Simulation summary

NiSi in contact with 3C-SiC(001) / r2SCAN with HSE06 band edges (remark: this method failed its lab check) / electron barrier 0.50 eV / hole barrier 1.72 eV
RhSi on Si(111), with segregated Er / r2SCAN with HSE06 band edges (remark: this method failed its lab check; 4f levels left out) / electron barrier 0.34 eV / hole barrier 0.78 eV
MgCu2 in contact with 3C-SiC(001) / r2SCAN with HSE06 band edges (remark: this method failed its lab check) / electron barrier 0.48 eV / hole barrier 1.74 eV
In(101) bonded to Y2Si2O7(110) (thortveitite structure) / r2SCAN+rVV10 with HSE06 band edges / electron barrier 2.31 eV
ScNbO4(110) with a TiRu(110) overlayer / r2SCAN+rVV10 with HSE06 band edges (remark: this method failed a lab check: a barrier's change between two metals on one substrate) / electron barrier 0.84 eV / hole barrier 4.30 eV
ReO3 in contact with α-Ga2O3(0001) / r2SCAN with HSE06 band edges (remark: this method failed its lab check) / electron barrier 1.78 eV / hole barrier 2.84 eV
cubic ZnS(110) with an Ir2P(110) overlayer / r2SCAN+rVV10 with HSE06 band edges (remark: this method failed a lab check: a barrier's change between two metals on one substrate) / electron barrier 1.72 eV / hole barrier 1.68 eV
NbN in contact with AlAs(001) / r2SCAN with HSE06 band edges (remark: this method failed a lab check: a barrier's change between two contacts on one III–V crystal; this method failed a lab check: a barrier's change between two nitrides or other such compounds on Si or Ge) / electron barrier 0.97 eV / hole barrier 1.03 eV